Computed values

- Ba2CoO4 (P21/c): r2SCAN shear modulus 31 GPa, Young's modulus 81 GPa
- AuPd6Zn (Fm-3m, cubic): r2SCAN shear modulus 49 GPa, Young's modulus 134 GPa
- CdCu2GeSSe3 (Cm, monoclinic): r²SCAN+rVV10 shear modulus 25 GPa, Young's modulus 68 GPa
- Mg4Ag3Zn (R-3m): r2SCAN shear modulus 31 GPa, Young's modulus 80 GPa
- CaF6LuNa (Imm2, orthorhombic): r2SCAN shear modulus 39 GPa, Young's modulus 101 GPa
- LaScSi3 (Cmcm, orthorhombic): r²SCAN+rVV10 shear modulus 56 GPa, Young's modulus 141 GPa
- Si2Zr (P6_422, hexagonal): r2SCAN shear modulus 103 GPa, Young's modulus 247 GPa; vs measured: Si2Zr (Cmcm): Young's modulus = 259.97 GPa
- Ba3P4 (Fdd2): r2SCAN shear modulus 21 GPa, Young's modulus 53 GPa
- AsCdPSi (Cc, monoclinic): r²SCAN+rVV10 shear modulus 38 GPa, Young's modulus 98 GPa
- cubic sodium tungsten bronze Na3O12W4 (Im-3, cubic): r2SCAN shear modulus 111 GPa, Young's modulus 269 GPa
- NaPt3B (P6/mmm): PBEsol shear modulus 41 GPa, Young's modulus 114 GPa
- CCaCsFO3 (P-62m, hexagonal): r2SCAN shear modulus 28 GPa, Young's modulus 72 GPa
- ordered Ba0.5Sr0.5Nb2N4 (P-31m, trigonal): r2SCAN shear modulus 40 GPa, Young's modulus 104 GPa
- TiNb5C4 (C2/m): r2SCAN shear modulus 115 GPa, Young's modulus 296 GPa
- Ga2Mo (Cmcm, orthorhombic): r2SCAN shear modulus 107 GPa, Young's modulus 264 GPa
- ordered CdSnSb1.5P0.5 (C2, monoclinic): r²SCAN+rVV10 shear modulus 22 GPa, Young's modulus 58 GPa
- AsIn2LiSe2 (I-4m2, tetragonal): r²SCAN+rVV10 shear modulus 19 GPa, Young's modulus 49 GPa
- RhTa8 (R-3, rhombohedral): r2SCAN shear modulus 64 GPa, Young's modulus 176 GPa
- BiLuO3 (R3c, rhombohedral): r2SCAN shear modulus 31 GPa, Young's modulus 79 GPa
- Br5KSn2 (I4/mcm, tetragonal): r²SCAN+rVV10 shear modulus 10 GPa, Young's modulus 26 GPa
- Ga15O32Zn8Zr (R-3m, rhombohedral): PBEsol shear modulus 75 GPa, Young's modulus 198 GPa
- Ir3Se8 (R-3, rhombohedral): r2SCAN shear modulus 63 GPa, Young's modulus 155 GPa
- YZn8Ti7F48 (R-3): r2SCAN shear modulus 27 GPa, Young's modulus 56 GPa
- NiPt3Si4 (P2_1/m, monoclinic): r2SCAN shear modulus 84 GPa, Young's modulus 219 GPa
- NiSnY (Pnma, orthorhombic): r2SCAN shear modulus 47 GPa, Young's modulus 122 GPa
- Bi3O6Sm (Pa-3, cubic): r2SCAN shear modulus 31 GPa, Young's modulus 80 GPa
- Zr5Pb3Si (P63/mcm): r2SCAN shear modulus 71 GPa, Young's modulus 176 GPa
- C2UV (Pnma, orthorhombic): r2SCAN shear modulus 140 GPa, Young's modulus 353 GPa
- KScTe3Zn (Cmcm, orthorhombic): r²SCAN+rVV10 shear modulus 15 GPa, Young's modulus 38 GPa
- BiSbTe (Pnma, orthorhombic): r²SCAN+rVV10 shear modulus 18 GPa, Young's modulus 45 GPa
- Ag2SSe3SnZn (Cm, monoclinic): r²SCAN+rVV10 shear modulus 15 GPa, Young's modulus 41 GPa
- Al2O6Sr3 (P2_1/c, monoclinic): r²SCAN+rVV10 shear modulus 26 GPa, Young's modulus 69 GPa